Simulation summary

(111) surface of germanium with every outermost atom terminated by a single hydrogen atom, etch step (*Ge)3GeCl + Cl2(g) → (*Ge)2GeCl2 + *GeCl (Cl2 breaking the Ge-Ge back bond), simulation box with 1.25 nm² in-plane area | HSE06-D3(BJ)//r²SCAN+rVV10 (remark: r2SCAN+rVV10 missed its lab check on barriers; a lower path may exist) | forward barrier from the adsorbed state: 1.01 eV | transition-state energy relative to the separated reactants: 0.73 eV | largest energy rise from any state to a later one on the reaction profile (overall barrier): 1.01 eV
otherwise uncovered (10-10) surface of GaN, reaction N2H4(g) + H* → N2H3* + H2(g) (exchange with a surface group; the molecule's H atom bonds to the surface group's H atom, and the rest of the molecule stays on the surface) at a surface Ga atom, slab model with a 1.32 nm² lateral cell | RPBE//r²SCAN+rVV10 (remark: not checked against measurements) | E_a (relative to the adsorbed state): 1.81 eV | transition-state energy relative to the separated reactants: 0.58 eV | E_a,rev (from adsorbed products): 0.52 eV
OH-functionalized amorphous SiO2 (4.1 groups/nm²), reaction O-H* + O-SnMe3* → (O)2SnMe2* + CH4 (later ligand exchange; following O-H* + SnMe4 → O-SnMe3* + CH4; the grafted Sn is bonded to one O of the surface), simulation box cross-sectional area: 1.45 nm2 | r²SCAN+rVV10 (remark: this method missed its lab check on barriers; may be largely strain; one patch of a glass that a learned potential made) | energy barrier: 1.35 eV | activation barrier for the reverse reaction, starting from the adsorbed products: 1.88 eV
hydroxylated monoclinic HfO2(-111) with 2.3 terminal and 2.3 bridging OH/nm², reaction O-H* + VOCl3 → O-VOCl2* + HCl (first ligand exchange), slab model with a 1.31 nm² lateral cell | HSE06-D3(BJ)//r²SCAN+rVV10 (remark: r2SCAN+rVV10 missed its lab check on barriers; a lower path may exist; the products lie above the transition state; the saddle covers only part of the step; the saddle may be that of another motion) | energy barrier measured from the start of the path: 0.10 eV | transition-state energy relative to the separated reactants: -1.37 eV
otherwise clean GaAs(111)A-(2×2), reaction AsH2C(CH3)3(g) + Cl* → AsHC(CH3)3* + HCl(g) (exchange with a surface group; the molecule's H atom bonds to the surface group's Cl atom, and the rest of the molecule stays on the surface) at a surface Ga atom, neighbouring As site occupied by H, cell area 1.66 nm² | RPBE//r²SCAN+rVV10 (remark: not checked against measurements; the barrier may be largely the molecule's release from another site) | E_a (relative to the adsorbed state): 1.36 eV | transition-state energy relative to the separated reactants: 1.29 eV | E_a,rev (from adsorbed products): -0.02 eV | energetic span δE, max(E_j − E_i) with state j after state i, desorption included: 1.38 eV
β-Si3N4(0001) functionalized with 6.0 NH2 and 6.0 NH per square nanometer, reaction B-N-H* + AlCl3 → B-N-AlCl2* + HCl (next cycle's ligand exchange; following N-H* + BCl3 → N-BCl2* + HCl and then N-BCl2* + NH3 → N-BCl(NH2)* + HCl and then N-BCl(NH2)* + NH3 → N-B(NH2)2* + HCl; the grafted B is bonded to one NH of the surface), simulation box cross-sectional area: 1.50 nm2 | HSE06-D3(BJ)//r²SCAN+rVV10 (remark: r2SCAN+rVV10 missed its lab check on barriers) | forward barrier from the adsorbed state: 0.82 eV | transition-state energy relative to the separated reactants: -1.53 eV | activation barrier for the reverse reaction, starting from the adsorbed products: 0.02 eV | overall barrier height including desorption, max(E_j − E_i) over all states i and later states j: 1.25 eV
amorphous Hf2Si2O5N2 network, reaction Hf-O + NH3 → Hf-NH2 + H-O of one molecule with one Hf-O bond, for the bond with the lowest-energy transition state found | r²SCAN on r²SCAN+rVV10 geometries (remark: barely checked against measurements; a learned potential made the glass; probably about 0.2 eV too low, to judge by coupled cluster on molecules; the search is unsure in glasses with a metal; includes the molecule's move from another atom, where it may react more easily) | energy barrier relative to the most stable pre-reaction complex at the bond: 0.32 eV
(2×1) Si(100) with Br on every dimer atom, one each, etch step (*Si)2SiBr2 + HBr(g) → (*Si)SiBr3 + *SiH (HBr breaking the Si-Si back bond; once the site has reacted with 1 Br2), periodic surface cell, 1.18 nm² in area | r²SCAN+rVV10 (remark: this method missed its lab check on barriers; a higher saddle may lie on the way; a lower path may exist; includes the strain of a crowded layer; one ligand starts as a bridge to another atom; other bonds change too; the saddle covers only a later part of the step) | activation energy E_a, referenced to the adsorbed state: 2.46 eV | transition-state energy relative to the separated reactants: 2.25 eV | effective activation energy E_a,eff (largest uphill climb from any state to a later one): 2.46 eV
amorphous LaAlO3 network, reaction Al-O + H2O → Al-OH + H-O of one molecule with one Al-O bond, for cleavage of one typical 1.73 Å bond between the Al under attack (bound to 4 O) and the departing O (bound to 2 Al and 2 La, at 84°, 118° and 131° to that bond) | r²SCAN on r²SCAN+rVV10 geometries (remark: barely checked against measurements; a learned potential made the glass; other bonds change too; probably about 0.2 eV too low, to judge by coupled cluster on molecules; the search is unsure in glasses with a metal; includes the molecule's move from another atom, where it may react more easily; the attacked bond doesn't fully break) | energy barrier relative to the most stable pre-reaction complex at the bond: 1.47 eV
bare TiN(100) surface, reaction CoCp2 → Co(C5H5)* + C5H5* (dissociative adsorption), slab model with a 1.16 nm² lateral cell | r²SCAN+rVV10 (remark: this method missed its lab check on barriers; its electronic state is in doubt) | E_a (relative to the adsorbed state): 0.59 eV | transition-state energy relative to the separated reactants: -0.38 eV | reverse activation energy: 1.58 eV | maximum uphill energy along the reaction pathway, from any state to any later one: 0.59 eV
AlOF in amorphous form, ligand transfer F* + NbCl5 → Cl* + NbFCl4, which hands Cl to a top Al atom (originally bonded to 4 F and 2 O), periodic surface cell, 1.39 nm² in area | RPBE//r²SCAN+rVV10 (remark: r2SCAN+rVV10 missed its lab check on barriers; a higher saddle may lie on the way; a lower path may exist; one site of one small amorphous model; the barrier may be largely the molecule's release from another site; the starting site has a lower form) | activation energy E_a, referenced to the adsorbed state: 1.48 eV | transition-state energy relative to the separated reactants: 1.12 eV | reverse activation barrier relative to the adsorbed products: -0.01 eV | highest overall barrier between any state and a later state, with the desorption step counted: 1.49 eV
Si0.5Ge0.5(100)-(2×1), with one H on each dimer atom, etch step (*Si)GeH3 → *SiH + GeH2(g) (GeH2 leaving; once the site has reacted with 2 H2), at the Ge that starts bonded to H at 1.53, H at 1.53, H at 1.54 and Si at 2.40 Å, whose 1.53 Å bond breaks, whose 2.40 Å bond breaks, 1.22 nm² cell | HSE06-D3(BJ)//r²SCAN+rVV10 with a CCSD(T) cluster correction (remark: r2SCAN+rVV10 missed its lab check on barriers; a lower path may exist; one random arrangement of the alloy; the products lie above the transition state; the saddle covers only part of the step) | activation barrier: 1.52 eV | maximum energy increase from any state to any later state along the reaction path, counting desorption: 1.91 eV
(01-12) InF3 surface, ligand transfer F* + B(CH3)3 → CH3* + BF(CH3)2, which hands CH3 to a top In atom (originally bonded to 6 F), periodic surface cell, 1.17 nm² in area | ωB97M-V//r²SCAN+rVV10 (remark: r2SCAN+rVV10 missed its lab check on barriers) | activation energy E_a, referenced to the adsorbed state: 0.13 eV | transition-state energy relative to the separated reactants: -0.20 eV | reverse activation barrier relative to the adsorbed products: 0.53 eV
(110) ZnF2 surface, ligand transfer F* + B(CH3)3 → CH3* + BF(CH3)2, which hands CH3 to a top Zn atom (originally bonded to 5 F), periodic surface cell, 1.65 nm² in area | r²SCAN+rVV10 (remark: this method missed its lab check on barriers) | activation energy E_a, referenced to the adsorbed state: 1.06 eV | transition-state energy relative to the separated reactants: 0.19 eV | reverse activation barrier relative to the adsorbed products: 0.41 eV | highest overall barrier between any state and a later state, with the desorption step counted: 1.50 eV
hydroxylated α-Al2O3(0001), with 15.3 bridging OH per nm², reaction O-H* + (O)2MoCl3* → (O)3MoCl2* + HCl (later ligand exchange; following O-H* + MoCl5 → O-MoCl4* + HCl and then O-H* + O-MoCl4* → (O)2MoCl3* + HCl; the grafted Mo is bonded to two O and one OH of the surface), 1.37 nm² cell | rev-vdW-DF2//r²SCAN+rVV10 (remark: r2SCAN+rVV10 missed its lab check on barriers; a higher saddle may lie on the way) | reaction barrier: 0.58 eV | E_a,rev (from adsorbed products): 0.06 eV | energetic span δE, max(E_j − E_i) with state j after state i, desorption included: 1.01 eV
Ti(0001) with 0.8×10¹⁴ I/cm² on its terrace, etch step *TiI3 + *I → TiI4(g) (the Ti is an adatom, and takes I from the terrace), periodic surface cell, 1.19 nm² in area | RPBE//r²SCAN+rVV10 (remark: not checked against measurements; its electronic state is in doubt; r2SCAN+rVV10's magnetism here may be an artefact) | activation energy E_a: 0.42 eV | reverse activation barrier relative to the adsorbed products: 0.03 eV | highest overall barrier between any state and a later state, with the desorption step counted: 4.54 eV
clean amorphous InGaZnO4 surface, etch step (*Br)(*OH)GaBr2 → the surface without it + GaBr3(g) (GaBr3 leaving; once the site has reacted with 3 HBr), at the Ga atom initially bonded to one O (1.93 Å) and three Br (2.28, 2.28, 2.39 Å), 1.93 Å bond cleaved, 1.16 nm² surface cell | RPBE//r²SCAN+rVV10 (remark: not checked against measurements; it's only for a move to another site; one patch of a glass that a learned potential made; the saddle may be that of another motion) | activation barrier: 0.89 eV | E_a,rev (from adsorbed products): 0.92 eV | maximum energy increase from any state to any later state along the reaction path, counting desorption: 0.89 eV
clean AlN(11-20) surface, reaction GaCl3(g) → GaCl2* + Cl* (dissociative adsorption; GaCl2 goes to the Al atom and Cl to the N atom) at two bonded surface atoms (bare Al and bare N), simulation box cross-sectional area: 1.07 nm2 | rev-vdW-DF2//r²SCAN+rVV10 (remark: r2SCAN+rVV10 missed its lab check on barriers) | forward barrier from the adsorbed state: 2.47 eV | transition-state energy relative to the separated reactants: -0.76 eV
otherwise clean InP(110), reaction CH3* + H* → CH4(g) (recombinative desorption) at two top atoms that face each other across a trough (In-CH3 and P-H), 1.47 nm² cell | r²SCAN+rVV10 (remark: this method missed its lab check on barriers) | reaction barrier: 1.04 eV | E_a,rev (from adsorbed products): 1.73 eV
bare Ag(111) surface, reaction W(CO)6 → W(CO)5* + CO* (dissociative adsorption), slab model with a 1.15 nm² lateral cell | rev-vdW-DF2//r²SCAN+rVV10 (remark: r2SCAN+rVV10 missed its lab check on barriers) | E_a (relative to the adsorbed state): 1.04 eV | transition-state energy relative to the separated reactants: 0.77 eV | reverse activation energy: 0.87 eV | maximum uphill energy along the reaction pathway, from any state to any later one: 1.04 eV